When a zinc interstitial (Zn_i) in orthorhombic antimony selenide is calculated with DD-RSH-CAM, the shortest Zn–Se bond length, q = +2 is 2.44 Å and the shortest Zn–Se bond length, q = 0 is 2.48 Å.